Calculated properties

Q: What does B3LYP-D4/C-PCM give for the intermediate in the aqueous cleavage of the Si-C bond of SiF3-C6H5 (a cluster model of a low-k film, as made or after a plasma) by HF (3 further explicit waters, etchant at 1 mol/L, associative path; at this point: adduct)?
A: The interatomic distance r(Si-C) for the bond to the departing group is 1.864 angstrom.

Q: What does B3LYP-D4/C-PCM give for the first transition state in the aqueous cleavage of the Si-C bond of Si(OH)3-CH3 (a cluster model of a low-k organosilicate) by HF (2 further explicit waters, etchant at 1 mol/L, associative path; at this point: Si-F forms and 2 H transfers)?
A: The interatomic distance r(Si-C) for the bond to the departing group is 1.871 angstrom, the imaginary-mode frequency νi (magnitude) is 530 1/cm, the interatomic distance r(Si-F) for the developing bond is 1.891 angstrom and the ∠(forming bond, bond to LG) is 87 deg.

Q: What does ωB97X-D3(BJ) give for the transition state of the gas-phase ligand exchange Ni(CH2CHCH2)Cp + SiH2I2 → NiCpI + SiH2ICH2CHCH2 (singlet path, step 2 of 2)?
A: The distance between the Si and C atoms that become bonded in the reaction is 2.23 angstrom and the MBO(Si–C) for the bond formed during the reaction is 0.46.